{"compound": "non-crystalline In-Ga oxide of metal composition In:Ga = 1:5", "system": "O atom (bonded to 1 In and 2 Ga; 3.34 Å from the defect) at an O vacancy (charge +2; the missing O was bonded to 3 Ga; nearest metals Ga at 1.9 Å, Ga at 2.2 Å, Ga at 2.8 Å, Ga at 3.0 Å and Ga at 3.3 Å)", "method": "r2SCAN", "remark": "such values missed their lab check; a learned potential made the glass; includes a lasting rearrangement of the glass; the sign means little, as η is near 1", "¹⁷O quadrupole coupling constant (C_Q) [MHz]": -3.86, "asymmetry ηQ of the quadrupole coupling tensor": 0.96}
{"compound": "[Pt(C2H3N3)2(H2O)2]2+ in water", "system": "square planar, singlet, ligand bound by 2 ring N, protonated at ring N ×2; ligand, in any protonation state: 1,2,4-triazole", "method": "ωB97M-V/SMD//B3LYP-D4 with no outer waters", "lowest Wiberg bond order from Pt to the ligand's ring N": 0.49, "highest Wiberg bond order from Pt to the ligand's ring N": 0.51, "lowest Pt–O(H2O) WBI": 0.30, "largest Pt–water Wiberg bond order": 0.32}
{"compound": "hydroxylated α-cristobalite SiO2(101) (single silanols, 4.9 OH/nm²)", "system": "band of the antisymmetric C-H stretch of CH3 bonded to O (2 modes per cell) at the reacting site after the step O-HfCl3* + MeOH → O-HfCl2(OMe)* + HCl (earlier: HfCl4 binds at O-H and loses Cl as HCl), 1.6 nm² per periodic cell", "method": "r2SCAN+rVV10", "remark": "such values missed their lab check in r2SCAN+rVV10; the product may have lower forms", "lowest harmonic normal-mode frequency within the band [1/cm]": 3084, "ν̃_harm of the band's highest-wavenumber component [1/cm]": 3088}
{"compound": "reaction Cu(dmap)2* + H* → Cu(dmap)* + Hdmap* on Al/Cu-terminated θ-CuAl2(101)", "system": "Hdmap: 1-dimethylamino-2-propanol, dmap: 1-dimethylamino-2-propoxide", "method": "optB88-vdW//rev-vdW-DF2", "remark": "this method puts whole depositions too far uphill; a bond is so stretched that an adsorbate may be little more than its pieces", "reaction energy for separately adsorbed reactants and products [eV]": -0.35}